First-principles data

| formula | space group | system | method | remark | result |
|---|---|---|---|---|---|
| In2O3 (Ia-3) with Nb on 1.56% of the In sites (4.8×10²⁰ cm⁻³) | - | periodic array of neutral dopants, site beside 6 O, at the undoped r2SCAN lattice, site symmetry 2, no spin-orbit coupling | r²SCAN | not checked against measurements | second Nb d level from the bottom in the conduction band, centroid E − E_VBM 4.23 eV; lowest energy of the second-lowest Nb d-like level lying in the conduction band, measured from the valence-band maximum 3.92 eV; E_top of the second-lowest Nb d conduction-band level − E_VBM 4.40 eV; filling of the second-lowest Nb d level in the conduction band 0.0 %; Nb projection of the second-lowest Nb d-like band in the CB 46 % |
| 4H-SiC | #186 | Taᵢ, 4H polytype, charge +2, spin 1/2, about Cs symmetry, nucleus: Ta with 6 C at 2.03 to 2.50 Å and 5 Si at 2.26 to 2.51 Å, part of the defect and with the most spin | r2SCAN on HSE06 geometries | transition-metal guests' couplings missed their lab check; the orbital term is left out, and may be large; the isotropic part lacks core polarization; in a test radical the isotropic part was over 25% off the all-electron value | ¹⁸¹Ta anisotropic hyperfine parameter b (A∥ = a + 2b) -28.8 MHz |
| diamond (C) | - | S(C)–Hᵢ complex, charge 0, spin 1/2, about Cs symmetry, nucleus: C with 4 C at 1.54 to 1.57 Å, 2.8 Å from the atom with the most spin | r2SCAN on HSE06 geometries | in a test radical the isotropic part was over 25% off the all-electron value | isotropic HFCC for ¹³C 19.0 MHz; axial component b of the carbon-13 hyperfine tensor (A∥ = a + 2b) 0.53 MHz |
| ordered AlSb₀.₁₂₅As₀.₈₇₅ | #216 | Cl(Sb), atomically ordered alloy | DD-RSH-CAM | - | Cl–Al nearest-neighbour bond length for charge +2 2.63 Å; off-center displacement of Cl (charge state +2) 0.03 Å; Cl–Al nearest-neighbour bond length for charge +1 2.50 Å; off-center displacement of Cl (charge state +1) 0.23 Å; Cl–Al nearest-neighbour bond length for charge 0 2.51 Å; off-center displacement of Cl (charge state 0) 0.28 Å |
| ordered In₀.₅Al₀.₅P | #115 | Ba(Al), best-case growth conditions for incorporation, μ_Ba = -2.41 eV and μ_Al = -1.19 eV with the elemental standard states as zero | r2SCAN with HSE06 band edges | not converged with the cell's size; not checked against measurements | formation energy in the +2 charge state with the Fermi level at the valence band maximum 2.88 eV; formation energy in the +1 charge state with the Fermi level at the valence band maximum 3.06 eV; formation energy in the -1 charge state with the Fermi level at the valence band maximum 3.90 eV; defect formation energy E^f for a mid-gap Fermi level 2.76 eV |
| rutile TiO2 | P42/mnm | Os on Ti's site, charge +1, spin 3/2, about D2h symmetry, nucleus: O with 3 Ti at 1.89 to 2.01 Å, 4.61 Å from the atom with the most spin, mean of 4 alike | HSE06 | the sign means little, as η is near 1 | quadrupolar coupling constant χ of oxygen-17 1.69 MHz; nuclear quadrupole coupling asymmetry η 0.93 |
| monoclinic ZrO₂ | - | Cl(O)–Mg(Zr) complex, charge -2, spin 1/2, on the O site with 3 Zr at a mean 2.09 Å, about C1 symmetry, nucleus: Zr with 7 O at 2.04 to 2.30 Å, 5.63 Å from the atom with the most spin | PBEsol on HSE06 geometries | hardly checked against measurements for such a metal; much of the isotropic part may be the PAW potential's error; the isotropic part is numerically unsure by about 3 MHz; the orbital term is left out, and may be large; the isotropic part lacks core polarization | ⁹¹Zr Fermi contact term A_iso -6.89 MHz |
| rock salt AlN with P on 8.33% of the anion sites | - | Al₄₈P₄N₄₄ periodic cell, no epitaxial constraint, relaxed lattice | r²SCAN | the same calculation in r2SCAN+rVV10 missed its lab check | energy difference from the wurtzite phase, E − E_wurtzite 483.6 meV per formula unit |
| monoclinic HfO₂ | - | Sn(Hf)–Cuᵢ complex, charge +2, spin 1/2, about C1 symmetry, nucleus: O with 1 Cu at 1.90 Å and 3 Hf at 2.13 to 2.20 Å, 1.9 Å from the atom with the most spin | HSE06 | - | principal component of A(¹⁷O) with the smallest absolute value -15.7 MHz; principal component of A(¹⁷O) with the second-largest magnitude -15.8 MHz; ¹⁷O HFC principal value A_ii (greatest in magnitude) -64.2 MHz; core correction A_1c to the ¹⁷O Fermi-contact hyperfine coupling 12.8 MHz |
| N diffusion in bulk fcc Cu | - | - | PBEsol | the same calculation in r2SCAN missed its lab check | Arrhenius activation energy for diffusion, including any point-defect formation term 1.08 eV |
| N1 V1 | #187 | vacancy-mediated silver diffusion, replacing nitrogen, with a nitrogen-site vacancy as its partner | optB86b-vdW on r2SCAN geometries | the same calculation in r2SCAN missed its lab check; an upper bound | extrinsic diffusion activation energy (fixed vacancy concentration) 2.29 eV |
| bixbyite La₂O₃ | - | Arᵢ, optimal growth conditions for doping, Ar at 0 eV on a chemical-potential scale where the pure element is 0 | r2SCAN with HSE06 band edges | a lower state may be missing; not checked against measurements | formation energy in the +1 charge state with the Fermi level at the valence band maximum 2.53 eV; formation energy in the 0 charge state with the Fermi level at the valence band maximum 2.82 eV; formation energy in the -1 charge state with the Fermi level at the valence band maximum 7.28 eV; formation energy in the -2 charge state with the Fermi level at the valence band maximum 12.65 eV; defect formation energy E^f for a mid-gap Fermi level 2.82 eV |
| P on Si's site with added H near the interface of SiO2 on Si(001) (model 3) | - | 7.7 Å into the Si from interface 1 | r²SCAN | one site in one model; the passivant doesn't stay bonded at the defect; this method missed its lab check | Si-H bond length, charge state 0 1.613 Å; harmonic Si-H stretch frequency at charge 0 1383 1/cm; harmonic ν̃(Si–D) for defect charge 0 995 1/cm; Si-D stretch frequency including anharmonicity, defect charge 0 920 1/cm |
| amorphous In-Ga oxide (In:Ga = 1:5) | - | O atom (bonded to 1 In and 2 Ga; 2.98 Å from the defect) at interstitial H (charge +1; as a hydroxyl; nearest metals Ga at 2.4 Å, Ga at 2.5 Å, Ga at 2.9 Å, In at 3.0 Å and Ga at 3.1 Å) | HSE06 on r2SCAN geometries | such values missed their lab check; a learned potential made the glass; includes a lasting rearrangement of the glass | nuclear quadrupole coupling constant C_Q of ¹⁷O 4.90 MHz |
| sixfold-coordinated site on GaF₃(011̄2) | - | reaction Ga(TMEDA)* + 3 F* → Ga vacancy + GaF3(TMEDA)(g) (TMEDA = tetramethylethylenediamine) at a top Ga atom (originally bonded to 6 F), simulation cell with a 2.01 nm² cross-section parallel to the surface | ωB97M-V//r2SCAN+rVV10 | not checked against measurements | energy cost of releasing the etch product from the surface into the gas phase 5.44 eV |
| InP (F-43m) with Cl on 3.12% of the P sites (6.1×10²⁰ cm⁻³) | - | periodic array of neutral dopants, at the undoped r2SCAN+rVV10 lattice, site symmetry m, no spin-orbit coupling | HSE06 on r2SCAN geometries | not checked against measurements; the host is distorted throughout the cell | change in energy on doping of the lowest level arising from the conduction band edge splitting -1.254 eV; spectral weight of the lowest level of the split conduction band edge 7 %; energy of the second-lowest split conduction-band-edge level in the doped crystal relative to the undoped edge 0.106 eV; spectral weight carried by the second-lowest level arising from the conduction-band-edge splitting 78 % |
| short-circuited MIM structure (insulator: wurtzite ZnO(0001), electrodes: RuAl(110)) | - | 8 cation layers in the film, RuAl (CsCl prototype) strained to the film's in-plane lattice, sharp-interface monodomain model, layers indexed from tail to head of P | r2SCAN+rVV10 | not checked against measurements; the electrode is strained by up to 6.2%; an electrode reconstructed | local cation–anion polar displacement normal to the interface at cation plane 7 0.65 Å; local cation–anion polar displacement normal to the interface at cation plane 8 0.73 Å |
| Ti(NMe2)4 adsorbed on hydroxylated bixbyite In2O3(111), with 3.4 bridging OH per nm² | - | coverage 0.56 per nm², intact | r2SCAN+rVV10 | a bond of the surface opens | q_ads (Bader, net) 0.13 e; adsorption-induced vacuum level shift -0.44 eV |
| α-cristobalite SiO2(101) with 4.9 single silanols per nm² | - | band of the bend of OH bonded to Si (the higher in wavenumber of 2 such; one mode per cell) at the reacting site after the step O-HfBr3* + H2O → O-HfBr2(OH)* + HBr (earlier: HfBr4 binds at O-H and loses Br as HBr), 1.6 nm² cell | rev-vdW-DF2 | such values missed their lab check in r2SCAN+rVV10; the product may have lower forms | ν̃_harm 1023 1/cm |
| gaseous Rh(hfac)(C2H4) | - | name: (ethylene)(hexafluoroacetylacetonato)rhodium | binary-encounter-Bethe (BEB) theory on Hartree-Fock orbitals with an ωB97M-V threshold | not checked against measurements | ionization rate constant K_iz for Maxwellian electrons at T_e = 2 eV 4.9e-16 m³/s; ionization rate constant K_iz for Maxwellian electrons at T_e = 3 eV 3.6e-15 m³/s; ionization rate constant K_iz for Maxwellian electrons at T_e = 5 eV 2.3e-14 m³/s |
| reaction H2* + Cl* → HCl* + H* on Si-terminated TaSi2(10-12) precovered with 9.2 Cl per nm² | - | 1.53 nm² of surface per periodic cell | harmonic transition-state theory on r2SCAN+rVV10//rev-vdW-DF2 | the same calculation in rev-vdW-DF2 missed its lab check on clean surfaces' barriers; the surface itself rearranges; the layer rearranges into a lower form than its reference; the layer rearranges into a higher form than its reference, and a lower one may exist; an adsorbed state may be short-lived; the layer has a lower arrangement that the search missed; may include a further rebuilding of the surface; the layer is metastable | lg(k_f/s⁻¹) at 200 °C, site-normalised, unit coverages -2.4; lg(k_f/s⁻¹) at 300 °C, site-normalised, unit coverages -0.3; lg(k_f/s⁻¹) at 400 °C, site-normalised, unit coverages 1.1 |
| gas-phase protolysis ScCp2Cl + CH3OH → Sc(CH3O)CpCl + CpH | - | - | ωB97M-V//ωB97X-D3(BJ) | - | Eckart tunneling correction factor for the highest transition state at 100 °C 0.74; Eckart tunneling correction factor for the highest transition state at 200 °C 0.77; Eckart tunneling correction factor for the highest transition state at 300 °C 0.79; Eckart tunneling correction factor for the highest transition state at 400 °C 0.80 |
| aqueous conversion of [Sc(SO4)(OH)(H2O)5] (pentagonal bipyramidal, singlet, ligand bound by 1 sulfuryl O) to [Sc(SO4)(OH)(H2O)4] (octahedral, singlet, ligand bound by 1 sulfuryl O) | - | balanced by liquid water; ligand, in any protonation state: sulfate | ωB97M-V/SMD//B3LYP-D4 with no outer waters | not checked against measurements | standard-state Gibbs free energy change (25 °C) -17.2 kJ/mol |
| β-Si₃N₄(0001) (NH₂: 6.0/nm², NH: 6.0/nm²) | - | reaction N-SiH2(SiH3)* + NH3 → N-SiH2(NH2)* + SiH4 (co-reactant's ligand exchange; following N-H* + Si3H8 → N-SiH2(SiH3)* + SiH4; the grafted Si is bonded to one NH of the surface), calculated in a cell of 1.50 square nanometers | HSE06-D3(BJ)//r2SCAN+rVV10 with a CCSD(T) cluster correction | not checked against measurements | binding energy of the reactant to the surface (negative if bound) -0.33 eV; final-state energy with the by-product desorbed, referenced to the isolated reactants -0.59 eV; ΔE (separated reactants → adsorbed products, before desorption) -0.82 eV; ΔE for desorption of the volatile product 0.23 eV |